amorphous SiO2 with 4.1 OH per nm², reaction [C4H9O3P]H* + HfI4 → [C4H9O3P]HfI3* + HI at a full inhibitor layer of butylphosphonic acid (bound by BuPO3H2 + OH* → PC4H10O3* + H2O; 3.4 per nm²), less one molecule per cell,, 1.45 nm² cell, gas at 10 Pa
functional: transition-state theory on ωB97M-V//r²SCAN+rVV10
remark: not checked against measurements; from a constrained structure, not a true saddle; one patch of a glass that a learned potential made; the products lie above the transition state; the slab has a lower form; with estimated vibrations
Arrhenius Ea of the reaction from the adsorbed state at 250 °C: 0.60 eV
log10(k/s⁻¹) from the adsorbed state at 250 °C: 7.3
log10 of the fraction of impinging molecules that react at 250 °C: 0.0